First-principles data

formula; symmetry; system; theory; remark; result
MgCuN; F-43m, #216; -; PET-OMat-S (machine-learned potential); -; "C11 213.5 GPa; C12 40.39 GPa; C44 0.19 GPa"
Na4Cd2CS2; P4/mmm, #123; lattice fixed to that of Na4Mg2CS2; PET-OMat-S (machine-learned potential); -; "C11 66.62 GPa; C12 42.37 GPa; C13 9.85 GPa; C33 41.94 GPa; C44 11.03 GPa"
NaAu2Cu2P4; P-3m1, #164; -; PET-OMat-S (machine-learned potential); -; "C11 116.0 GPa; C12 91.85 GPa; C13 32.07 GPa; C33 76.94 GPa; C44 -7.38 GPa"
KTe2Se6; R-3m, #166; -; PET-MAD-S 1.6 (machine-learned potential); -; "C11 26.93 GPa; C12 21.94 GPa; C13 14.42 GPa; C33 41.74 GPa; C44 0.16 GPa"
Ba2SbTaO6; R-3, #148; -; PBEsol; doubtful: the cell is unstable against strain in DFT; "C11 111.8 GPa; C12 223.3 GPa; C13 98.16 GPa; C33 191.5 GPa; C44 -10.83 GPa"
Ag2AuSn; P3m1, #156; -; PET-OMat-S (machine-learned potential); -; "C11 78.62 GPa; C12 77.21 GPa; C13 61.41 GPa; C33 128.4 GPa; C44 7.14 GPa"
PbSnS2; P4mm, #99; -; LDA; doubtful: the cell is unstable against strain in DFT; "C11 39.03 GPa; C12 93.43 GPa; C13 28.48 GPa; C33 43.36 GPa; C44 7.04 GPa"
Hf5MoC4; P-3m1, #164; -; MACE-MPA-0 (machine-learned potential); -; "C11 334.6 GPa; C12 108.6 GPa; C13 64.88 GPa; C33 296.7 GPa; C44 -89.69 GPa"
Li6In5Sn; P3m1; -; SevenNet-0 (machine-learned potential); -; "C11 41.59 GPa; C12 30.61 GPa; C13 26.86 GPa; C33 48.24 GPa; C44 1.53 GPa"
AgNiAsCl; R3m, #160; -; SevenNet-0 (machine-learned potential); doubtful: it relaxed to a cell whose proportions differ from the given one's by over 8%; "C11 88.61 GPa; C12 93.07 GPa; C13 41.24 GPa; C33 114.6 GPa; C44 -12.90 GPa"
PbSe; F-43m; -; RPBE; doubtful: the cell is unstable against strain in DFT; "C11 31.50 GPa; C12 25.93 GPa; C44 -2.95 GPa"
ordered AlIn0.5Ga0.5O3; P-6m2, #187; -; SevenNet-0 (machine-learned potential); -; "C11 234.3 GPa; C12 251.7 GPa; C13 91.75 GPa; C33 259.7 GPa; C44 67.52 GPa"
CdMg2As2; P-3m1; -; MACE-MPA-0+D3(BJ) (machine-learned potential); doubtful: the cell is unstable against strain in DFT; "C11 80.75 GPa; C12 67.05 GPa; C13 43.17 GPa; C33 83.77 GPa; C44 3.44 GPa"
RuCu2; Fm-3m, #225; -; PET-OMat-S (machine-learned potential); -; "C11 112.9 GPa; C12 126.0 GPa; C44 -12.70 GPa"
Pt7Au; Fm-3m, #225; -; GFN1-xTB (tight binding); -; "C11 184.5 GPa; C12 189.3 GPa; C44 -13.60 GPa"
AuCrTe2; P-3m1; -; PET-OMat-S (machine-learned potential); -; "C11 86.65 GPa; C12 55.34 GPa; C13 51.16 GPa; C33 82.63 GPa; C44 2.34 GPa"
ordered Ta0.5Nb0.5I4; P422, #89; -; PET-OMat-S (machine-learned potential); doubtful: it relaxed to a cell whose proportions differ from the given one's by over 8%; "C11 4.17 GPa; C12 0.12 GPa; C13 0.04 GPa; C33 55.22 GPa; C44 2.12 GPa"
LiAg2Ge; Fm-3m; -; SevenNet-l3i5 (machine-learned potential); -; "C11 68.04 GPa; C12 70.14 GPa; C44 30.29 GPa"
MgGeSi2N4; I-4, #82; -; MACE-MPA-0 (machine-learned potential); -; "C11 272.0 GPa; C12 114.7 GPa; C13 136.6 GPa; C33 172.9 GPa; C44 -602.9 GPa"
HfZrWC; P-6m2; -; MACE-MPA-0 (machine-learned potential); -; "C11 92.28 GPa; C12 288.2 GPa; C13 90.50 GPa; C33 226.9 GPa; C44 -137.9 GPa"
Rb5AgSe3; P-62m, #189; -; PET-MAD-S 1.6 (machine-learned potential); -; "C11 24.03 GPa; C12 20.57 GPa; C13 -0.13 GPa; C33 16.72 GPa; C44 -2.51 GPa"
Ag3Cu2AuSn2; R3m, #160; -; MACE-MPA-0 (machine-learned potential); -; "C11 110.1 GPa; C12 79.28 GPa; C13 68.00 GPa; C33 117.9 GPa; C44 2.87 GPa"
lanthanum lutetium oxide (LaLuO3); P3m1, #156; -; SevenNet-0 (machine-learned potential); doubtful: the cell is unstable against strain in DFT; "C11 182.6 GPa; C12 151.6 GPa; C13 75.34 GPa; C33 143.7 GPa; C44 54.07 GPa"
V2Se5; I4/mmm, #139; -; PET-OMAD-S (machine-learned potential); -; "C11 55.99 GPa; C12 87.30 GPa; C13 36.97 GPa; C33 42.07 GPa; C44 7.40 GPa"
ordered CuS0.5Se0.5; P-6m2, #187; -; MACE-MPA-0 (machine-learned potential); -; "C11 108.3 GPa; C12 94.27 GPa; C13 74.67 GPa; C33 109.7 GPa; C44 -3.84 GPa"
silver(I) oxide (Ag2O); Fm-3m, #225; lattice fixed to that of Na2O; PET-OMAD-S (machine-learned potential); -; "C11 179.9 GPa; C12 116.3 GPa; C44 -1.86 GPa"
Ag2SnF6; P-31m; -; PBE; -; "C11 53.52 GPa; C12 41.24 GPa; C13 46.02 GPa; C33 65.69 GPa; C44 5.24 GPa"
NaLaTa2O7; P4/mmm; -; SevenNet-l3i5 (machine-learned potential); -; "C11 240.4 GPa; C12 1.61 GPa; C13 43.33 GPa; C33 115.4 GPa; C44 -157.3 GPa"
YAl4GaN6; P3m1, #156; -; PET-OMAD-S (machine-learned potential); doubtful: the cell is unstable against strain in DFT; "C11 296.9 GPa; C12 110.2 GPa; C13 96.24 GPa; C33 314.8 GPa; C44 -44.97 GPa"
MoGePt; I4mm, #107; -; MACE-MPA-0 (machine-learned potential); doubtful: it relaxed to a cell whose proportions differ from the given one's by over 8%; "C11 193.0 GPa; C12 155.8 GPa; C13 144.7 GPa; C33 189.1 GPa; C44 -27.56 GPa"
Li2NCl; P-6m2, #187; -; PET-MAD-S 1.6 (machine-learned potential); -; "C11 33.06 GPa; C12 82.69 GPa; C13 3.01 GPa; C33 116.8 GPa; C44 6.60 GPa"
Hg2SSe; R-3m; on the lattice of Pb2SSe; SevenNet-0 (machine-learned potential); -; "C11 39.77 GPa; C12 26.29 GPa; C13 11.17 GPa; C33 51.14 GPa; C44 -6.04 GPa"